Crystal	Space group	Case	Method	Result
Co2FeAl	Fm-3m	Cu dopant on a Co site, 1 out of 16	PBEsol	mean density of states in a window of roughly ±0.4 eV centred on EF 0.489 states/eV per atom; electron spin polarization in an energy window around EF -10.65 %; net spin magnetization integrated over the cell 37.96 Bohr magnetons; largest on-site spin moment 2.730 Bohr magnetons
Sc4GaC2Bi	P-6m2	-	MS-B86bl	mean density of states in a window of roughly ±0.4 eV centred on EF 0.339 states/eV per atom